When Ba2ZnIrO6 in R-3m is calculated with r²SCAN, the volume per atom is 13.8 A^3/atom.

We ran r²SCAN on Rb2NiSe3 in P21/m and found that its volume per atom is 29.8 A^3/atom.

We ran r²SCAN+rVV10 on CuW₂O₆ in #71 and found that its volume per atom is 11.4 A^3/atom.

We ran r²SCAN on CaZnUO5 in P-1 and found that its volume per atom is 14.3 A^3/atom.

We ran r²SCAN on Fe3Al2B2 in Cmmm and found that its volume per atom is 10.0 A^3/atom.

We ran r²SCAN+rVV10 on KSbTeO₆ in #149 and found that its volume per atom is 15.5 A^3/atom.

When Cu6ZnSn in P21/m is calculated with r²SCAN, the volume per atom is 13.0 A^3/atom.

We ran r²SCAN on Lu2Fe4GeSiC2 in Pmma and found that its volume per atom is 13.3 A^3/atom.

We ran r²SCAN+rVV10 on BiGaO₂ in #2 and found that its volume per atom is 15.9 A^3/atom.

When La5Ni2As in P21/c is calculated with r²SCAN, the volume per atom is 27.2 A^3/atom.

We ran r²SCAN+rVV10 on ordered CuSe₀.₂S₀.₈ in #12 and found that its volume per atom is 17.1 A^3/atom.

We ran r²SCAN on LaSc₃Si₃ in #14 and found that its volume per atom is 21.1 A^3/atom.